Crystal  Case  Method  Remark  Result
a-InGaZnO4 (6.9 OH/nm²)  band of the symmetric C-H stretch of CH3 bonded to C (3 modes per cell) at the reacting site after the step O-H* + Si(OEt)4 → O-Si(OEt)3* + EtOH, 1.2 nm² cell  rev-vdW-DF2  not checked against measurements; one small patch, and a learned potential made the glass; the product may have lower forms  IR intensity per cell from the dynamic dipole normal to the surface 3.4 km/mol
α-cristobalite SiO2(101) with 4.9 single silanols per nm²  band of the antisymmetric deformation of CH3 bonded to C (8 modes per cell) at the reacting site after the step O-SiMe3* + [AlMe2(OiPr)]2 → O-Al2Me3(OiPr)2* + SiMe4 (earlier: SiMe3(NMe2) binds at O-H and loses NMe2 as HNMe2), 1.6 nm² cell  DFT-PBEsol  not checked against measurements; the product may have lower forms; rough, from few k-points  IR intensity per cell summed over both in-plane directions 29 km/mol
OH-covered monoclinic HfO2(-111) (2.3 terminal OH nm⁻², 2.3 bridging OH nm⁻²)  band of the umbrella of CH3 bonded to Al (one mode per cell) at the reacting site after the step O-H* + AlMe3 → O-AlMe2* + CH4, 1.3 nm² cell  DFT-PBEsol  not checked against measurements; the product may have lower forms  IR intensity per cell from the dynamic dipole normal to the surface 17 km/mol
amorphous Si3N4 with surface NH2 (4.3 nm⁻²) and NH (4.3 nm⁻²)  band of the antisymmetric N-H stretch of NH2 bonded to Si (the higher in wavenumber of 2 such; one mode per cell) at the reacting site before the step N-H* + SiMe3(NMe2) → N-SiMe3* + HNMe2, 1.2 nm² cell  rev-vdW-DF2  not checked against measurements; one small patch, and a learned potential made the glass  IR intensity per cell from the dynamic dipole normal to the surface 3.1 km/mol
bare (0001)-oriented Ru  band of the rock of CH3 bonded to Si (mixed with the rock of CH3 bonded to Ru and Si; one mode per cell) at the reacting site before the step Cl* + SiMe3* → SiMe3Cl (earlier: SiMe3Cl dissociates at its bond to Cl), 1.0 nm² cell  DFT-PBEsol  not checked against measurements  IR intensity per cell from the dynamic dipole normal to the surface 0.1 km/mol
NH2/H-terminated GaN(10-10) (one NH2 on each surface Ga, one H on each surface N)  band of the umbrella of CH3 bonded to Si (3 modes per cell) at the reacting site after the step N-H* + SiMe3(NMe2) → N-SiMe3* + HNMe2, 1.0 nm² cell  rev-vdW-DF2  not checked against measurements; the product may have lower forms  IR intensity per cell from the dynamic dipole normal to the surface 15 km/mol
H-terminated Ge(100)-(2×1) (one H per dimer atom)  band of the rock of CH3 bonded to C (mixed with the skeletal bend at N bonded to two C and Hf; skeletal bend at Hf bonded to Ge and three N; the 3rd highest in wavenumber of 3 such; 2 modes per cell) at the reacting site after the step Ge-H* + Hf(NEtMe)4 → Ge-Hf(NEtMe)3* + HNEtMe, 1.3 nm² cell  rev-vdW-DF2  not checked against measurements; the product may have lower forms  IR intensity per cell from the dynamic dipole normal to the surface 1.3 km/mol
H/Si(001)-(2×1) (fully covered apart from the reacting sites)  band of the Si-B stretch of BH2 bonded to Ge and Si (one mode per cell) at the reacting site after the step BH3(g) → BH2* + H* (at the two atoms of one dimer (bare Si and bare Ge)), 2.4 nm² cell  rev-vdW-DF2  not checked against measurements; other bonds also changed, which the equation doesn't show; the product may have lower forms  IR intensity per cell from the dynamic dipole normal to the surface 0.7 km/mol
hydroxylated hexagonal La2O3(0001) surface with 10.0 OH/nm²  band of the bend of OH bonded to Hf and two La (the 3rd highest in wavenumber of 4 such; one mode per cell) at the reacting site before the step O-HfCl3* + H2O → O-HfCl2(OH)* + HCl (earlier: HfCl4 binds at O-H and loses Cl as HCl), 1.2 nm² cell  rev-vdW-DF2  not checked against measurements; one of several forms of this termination; less sure, as it couples to atoms that were held  IR intensity per cell from the dynamic dipole normal to the surface 15 km/mol
bare (110)-oriented Mo  band of the C-H stretch of CH bonded to two C and three Mo (mixed with the C-H stretch of CH bonded to two C, Mo and Pt; the higher in wavenumber of 2 such; one mode per cell) at the reacting site after the step Pt(MeCp)Me3 → Pt(MeCp)Me2* + Me*, 1.1 nm² cell  DFT-PBEsol  not checked against measurements; other bonds also changed, which the equation doesn't show; the product may have lower forms  IR intensity per cell from the dynamic dipole normal to the surface 0.2 km/mol
W(110), with half a layer of O in threefold hollows (2×1)  band of the rock of CH3 bonded to N (the 2nd highest in wavenumber of 3 such; one mode per cell) at the reacting site after the step SiMe3(NMe2) → SiMe3* + NMe2*, 1.1 nm² cell  DFT-PBEsol  not checked against measurements; the product may have lower forms  IR intensity per cell from the dynamic dipole normal to the surface 0.9 km/mol